Calculated properties

Mo1 S2 Se2 V1 (space group P-6m2)
functional: r2SCAN
remark: doubtful: it includes the strain energy of another functional's geometry
formation energy: -0.87 eV/atom

Mo1 Se1 Te1 (space group P-6m2), neutral V(Te), 24-atom simulation cell, with respect to the elemental phases
functional: PET-OMAD-S (machine-learned potential)
remark: doubtful: it includes the strain energy of another functional's geometry
ΔE_f: 2.49 eV

Al5 Ga1 Sb6 (space group Cm)
functional: PBEsol
calculated largest spacing between adjacent energy levels near the Fermi level: 0.529 eV
calculated energy of the lowest unoccupied state relative to the highest occupied state: 0.529 eV

SnPS3 (space group R-3)
functional: rev-vdW-DF2
remark: doubtful: differences from other cells or methods may come from unequal k-meshes, smearings or other settings
m_e*: 0.38 mₑ

trigonal Te (space group P3121), (0001) surface, 6.0 Å film
functional: HSE06
EA: 4.80 eV
experiment: Te (P3121): electron affinity 4.6 eV

antiperovskite Ca3PbO (space group Pm-3m)
functional: HSE06@PBE
calculated largest spacing between adjacent energy levels near the Fermi level: 0.494 eV
calculated energy of the lowest unoccupied state relative to the highest occupied state: 0.494 eV

Sn4S5Se3 (space group P3m1), neutral Se-on-Sn antisite (site 2 of 4), 36-atom cell
functional: PBE+D3(BJ)
average outward relaxation of the first-neighbor shell around the defect: -0.024 Å
maximum displacement of a host atom from its unrelaxed position: 0.074 Å

Hf1 O8 Si2 Sn1 (space group Imm2)
functional: r2SCAN
formation energy: -2.68 eV/atom

Mg4SnSiO8 (space group F-43m)
functional: SevenNet-0 (machine-learned potential)
incompressibility: 144 GPa

alpha-cadmium sulfate(100) slab, film thickness 13.0 Å
functional: r2SCAN
E_vac − E_VBM: 7.92 eV

Ge1 Sn1 (space group P4/nmm), B(Ge), substitution level 1/16
functional: PBE
average DOS within approximately ±0.4 eV of the Fermi level: 0.522 states/eV per atom

Pb2BiSbS6 (space group C2/m)
functional: vdW-DF-cx
mean atomic volume: 26.1 Å³/atom